| crystal | symmetry | case | method | remark | surface energy σ [J/m2] |
|---|---|---|---|---|---|
| Ag16InB15Se32 | I-4, no. 82 | (110) face | DFT (r2SCAN) | - | 0.18 |
| Mn3FeGe2 | Cm, no. 8 | (001) face | DFT (r2SCAN) | perhaps lowered by a distortion | 1.11 |